Simulation summary

Q: What does DFT-r2SCAN give for CoAl in Pm-3m (in tension along [110], other stresses relaxed) (remark: run without spin, though a magnetic state lies lower at the highest stress; past the first instability in r2SCAN)?
A: The minimum eigenvalue of the acoustic tensor at 12.5% tensile strain is -6.5 GPa and the minimum eigenvalue of the acoustic tensor at 20% tensile strain is -34.5 GPa.

Task: estimate the DFT-PBEsol result for Ni₃Al in Pm3̄m (AuCu₃-type structure, shear strain on (111) in [1̄1̄2], with all other stresses allowed to relax).
Answer: minimum acoustic wave modulus ρv_min² (14% shear strain) 0.3 GPa

Task: estimate the DFT-r2SCAN result for CdTe in F4̄3m (uniaxial strain εzz, z ⊥ (100), εxx = εyy = εxy = 0) (remark: past the first instability in r2SCAN).
Answer: minimum eigenvalue of the acoustic tensor at 27% tensile strain 0.3 GPa, minimum eigenvalue of the acoustic tensor at 30% tensile strain -4.0 GPa, minimum eigenvalue of the acoustic tensor at 33% tensile strain -13.1 GPa and minimum eigenvalue of the acoustic tensor at 39% tensile strain -18.5 GPa